Simulation summary

Task: estimate the DFT-r2SCAN result for KInSi2O6 (C2/c).
Answer: electron mass (at 4° from the normal to the bc plane) 0.43 m_e, electron mass (along b) 0.44 m_e and electron mass (at 4° from c) 0.52 m_e

Task: estimate the r²SCAN+rVV10 result for TlNpSn2Cl8 (P-1).
Answer: electron mass (at 22° from b) 24 m_e and electron mass (at 24° from a) 35 m_e

Task: estimate the r²SCAN+rVV10 result for BaAl2Te4 (I4/m).
Answer: electron mass (in the ab plane) 0.86 m_e and electron mass (along c) 0.38 m_e

Q: What does r²SCAN+rVV10 give for C11H12N2O3S (P-1)?
A: The electron mass (at 9° from [110]) is 9.5 m_e and the electron mass (at 29° from [1−10]) is 24 m_e.

Q: What does r²SCAN+U give for Pb2Mn2CrO9 (P-1)?
A: The electron mass (at 26° from [1−10]) is 2.0 m_e, the electron mass (at 19° from [110]) is 4.2 m_e and the electron mass (at 14° from [011]) is 5.0 m_e.

Task: estimate the r²SCAN+U result for Sc3CrO6 (R-3).
Answer: electron mass (in the ab plane) 4.5 m_e and electron mass (along c) 2.9 m_e

Task: estimate the r²SCAN+U result for CeTiSbO6 (P312).
Answer: electron mass (in the ab plane) 0.91 m_e and electron mass (along c) 3.4 m_e

Task: estimate the r²SCAN+rVV10 result for Y3SeBr4Cl3 (P3m1).
Answer: electron mass (in the ab plane) 0.97 m_e and electron mass (along c) 5.0 m_e

Task: estimate the r²SCAN+rVV10 result for CoC4N2H4Cl2 (Cmmm).
Answer: electron mass (along c) 1.8 m_e, electron mass (along a) 1.9 m_e and electron mass (along b) 2.0 m_e

Task: estimate the r²SCAN+U+rVV10 result for CrPaCl6 (C2/m).
Answer: electron mass (at 2° from [101]) 1.1 m_e and electron mass (along b) 22 m_e

Task: estimate the DFT-r2SCAN result for KYBeF6 (P2_1/m).
Answer: electron mass (along b) 0.77 m_e, electron mass (at 2° from [101]) 0.79 m_e and electron mass (at 4° from [10−1]) 1.0 m_e

Task: estimate the r²SCAN+U+rVV10 result for CsNaMnCl4 (P2_1/m).
Answer: electron mass (along b) 0.53 m_e, electron mass (normal to the bc plane) 0.56 m_e and electron mass (along c) 0.67 m_e

Q: What does DFT-r2SCAN give for AgSbOSe (P4/nmm)?
A: The electron mass (in the ab plane) is 0.18 m_e and the electron mass (along c) is 0.28 m_e.

Task: estimate the DFT-r2SCAN result for Ta2Ni3S8 (Pbam).
Answer: electron mass (along c) 0.31 m_e, electron mass (along a) 3.1 m_e and electron mass (along b) 3.7 m_e

Task: estimate the r²SCAN+U+rVV10 result for Tl2SrVCl6 (R-3).
Answer: electron mass (in the ab plane) 0.89 m_e and electron mass (along c) 0.61 m_e

Task: estimate the DFT-r2SCAN result for KTl(SeH)2 (I4/m).
Answer: electron mass (in the ab plane) 0.29 m_e and electron mass (along c) 0.27 m_e

Q: What does DFT-r2SCAN give for K3Y2RhO6 (C2/m)?
A: The electron mass (at 8° from [10−1]) is 2.6 m_e, the electron mass (along b) is 9.7 m_e and the electron mass (along [101]) is 10 m_e.

Q: What does r²SCAN+rVV10 give for Rb6AuH2Cl3 (C2/m)?
A: The electron mass (along b) is 0.38 m_e, the electron mass (at 11° from c) is 2.1 m_e and the electron mass (at 11° from the normal to the bc plane) is 4.0 m_e.

Task: estimate the DFT-r2SCAN result for DyMo2SbO9 (C2/c).
Answer: electron mass (at 10° from [10−1]) 2.0 m_e, electron mass (along b) 3.3 m_e and electron mass (at 3° from [101]) 3.4 m_e

Task: estimate the DFT-r2SCAN result for Li4NH (I4_1/a).
Answer: electron mass (in the ab plane) 0.57 m_e and electron mass (along c) 0.46 m_e

Q: What does r²SCAN+rVV10 give for PbPuCl6 (R-3)?
A: The electron mass (in the ab plane) is 38 m_e and the electron mass (along c) is 23 m_e.

Task: estimate the DFT-r2SCAN result for RaF4 (R-3m).
Answer: electron mass (along c) 1.0 m_e

Q: What does r²SCAN+U+rVV10 give for In2GaTiBr6 (P-1)?
A: The electron mass (at 15° from b) is 1.4 m_e, the electron mass (at 20° from [1−11]) is 2.9 m_e and the electron mass (at 17° from the normal to the bc plane) is 9.5 m_e.

Q: What does r²SCAN+rVV10 give for Rb2AcUS4 (P2/m)?
A: The electron mass (along b) is 0.35 m_e, the electron mass (normal to the bc plane) is 0.53 m_e and the electron mass (along c) is 0.76 m_e.

Task: estimate the DFT-r2SCAN result for Cs2MnH6 (P6_3mc).
Answer: electron mass (in the ab plane) 8.6 m_e and electron mass (along c) 26 m_e

Q: What does DFT-r2SCAN give for CaNbO3 (P-1)?
A: The electron mass (at 10° from a) is 1.6 m_e, the electron mass (at 14° from [1−1−1]) is 4.2 m_e and the electron mass (at 16° from [01−1]) is 7.3 m_e.

Q: What does r²SCAN+U+rVV10 give for MnVI4 (P2/m)?
A: The electron mass (along b) is 0.61 m_e and the electron mass (at 7° from [101]) is 29 m_e.

Task: estimate the r²SCAN+rVV10 result for C13H9Cl2NO3S (P-1).
Answer: electron mass (at 24° from a) 6.0 m_e and electron mass (at 4° from [1−10]) 16 m_e

Task: estimate the DFT-r2SCAN result for monoclinic Li2SnO3 (C2/c).
Answer: electron mass (along b) 0.43 m_e, electron mass (along a) 0.43 m_e and electron mass (normal to the ab plane) 0.53 m_e

Task: estimate the r²SCAN+rVV10 result for EuYbH2I2 (P4mm).
Answer: electron mass (in the ab plane) 0.39 m_e and electron mass (along c) 0.38 m_e

Task: estimate the DFT-r2SCAN result for BaPtPuO6 (P-31c).
Answer: electron mass (in the ab plane) 20 m_e

Task: estimate the r²SCAN+rVV10 result for Tl3Cr2O8 (R-3m).
Answer: electron mass (in the ab plane) 5.7 m_e and electron mass (along c) 18 m_e